DFT (r2SCAN) gives BaBiS₃ [P1̄, triclinic] (remark: doubtful: it includes the strain energy of another functional's geometry) a formation energy from the elements of -1.06 eV/atom. PET-OMat-S (machine-learned potential) predicts that WPt4Cu3 [I4/mmm] has a formation energy from the elements of -0.18 eV/atom. DFT (r2SCAN) predicts that MgSc₂SiSe₆ [R3̄, rhombohedral] has a formation energy from the elements of -1.26 eV/atom. PET-OMat-S (machine-learned potential) predicts that ordered MgS₀.₂₅Se₀.₇₅ [Pmn2₁, orthorhombic] has a formation energy from the elements of -1.30 eV/atom. BEEF-vdW gives BaBi2 [Cmcm] a formation energy from the elements of -0.64 eV/atom. DFT (PBEsol) gives NbPt₂Al [Fm3̄m, cubic] a formation energy from the elements of -0.61 eV/atom. PET-OMat-S (machine-learned potential) gives IrPtNi₂Al₄ [R3̄m, rhombohedral] a formation energy from the elements of -0.80 eV/atom. DFT (PBEsol) predicts that AgNi₂SbTe₄ [I4̄2m, tetragonal] has a formation energy from the elements of 0.00 eV/atom.